[HSE06 hybrid DFT] cubic CrMnNb2 (Fm-3m, no. 225): electronic density of states near the Fermi level (within about 0.2 eV) = 0.697 states/eV per atom, average Fermi velocity = 4.848 10⁵ m/s
[OFR2] Fe3GeTe2 (P63/mmc) (remark: doubtful: it includes the strain energy of another functional's geometry): heat of formation = -0.10 eV/atom
[r2SCAN meta-GGA] monoclinic Mo5Ta2 (C2/m, no. 12), on the lattice of V2Mo5: K0 = 353 GPa
[rVV10] monoclinic Pt2Se8SnTi (P2/m, no. 10): volume per atom = 23.7 Å3/atom
[DFT (PBEsol)] tetragonal Fe2PuSi2 (I4/mmm, no. 139) (remark: not the ground state): crystal density = 9.507 g cm⁻³, average distance from each atom to its closest neighbor = 2.403 angstrom, lattice parameter a = 3.902 angstrom, cell length c = 9.452 angstrom, mean bond length between the Fe site and its 4 nearest neighbours = 2.247 angstrom
[DFT-LDA] cubic CoPt7 (Fm-3m, no. 225) (remark: doubtful): net magnetization = 0.44 μ_B/atom
[DSH] orthorhombic Hg2InRbTe4 (I222, no. 23): theoretical smallest direct gap = 2.305 eV
[DFT (PBEsol)] tetragonal CoMn14V (P4/mmm, no. 123): crystal density = 8.708 g cm⁻³, average distance from each atom to its closest neighbor = 2.424 angstrom, lattice parameter a = 4.929 angstrom, cell length c = 6.900 angstrom, mean bond length between the V site and its 12 nearest neighbours = 2.489 angstrom
[DFT (PBEsol)] tetragonal Fe4PtZr5 (P4/mmm, no. 123), spins ferromagnetic: volume per atom = 15.9 Å3/atom
[HSE06 hybrid DFT] CsKTi2O12I2 (C2), +1.6% biaxial strain in the (001) plane: longest K–neighbour distance in the first coordination sphere = 3.007 angstrom, out-of-plane strain normal to (001) = -1.733 %
[DFT (PBEsol)] Cd3ZnSTeSe2 (Amm2): shear modulus (VRH average) = 16.30 GPa, Young's modulus (Voigt–Reuss–Hill average) = 44.18 GPa, ν_VRH = 0.355, polycrystalline longitudinal elastic wave velocity vl = 3.633 km/s, polycrystalline shear wave velocity = 1.722 km/s, ΘD (elastic) = 191.8 K
[r2SCAN meta-GGA] tetragonal Cd2Pb2SeTe3 (I4/mmm, no. 139): electronic density of states near the Fermi level (within about 0.2 eV) = 0.217 states/eV per atom
[rev-vdW-DF2] trigonal S6Sn2Zr (P-31c, no. 163): energy per atom referenced to the P-31m-ordered phase with 67% unlike pairs = -1.221 meV per atom
[r2SCAN meta-GGA] tetragonal Fe2Nb3W (P4/mmm, no. 123), no spin: volume per atom = 15.1 Å3/atom
[PET-OMAD-S (machine-learned potential)] Ta2V3W (R-3m): volume per atom = 15.2 Å3/atom
[optB88-vdW] orthorhombic Hg2Mg2STe3 (Pmmm, no. 47) (remark: doubtful: it includes the strain energy of another functional's geometry): heat of formation = -0.52 eV/atom